When WS2 doped to 10^20.7 cm⁻³ with niobium and grown at 1000 °C with the anion chemical potential a fraction 0.9 of the way from the anion-poor to the anion-rich limit is calculated with VASP (PBEsol with hybrid band edges) (remark: an upper limit), the log₁₀(compensating charge density/cm⁻³) is 12.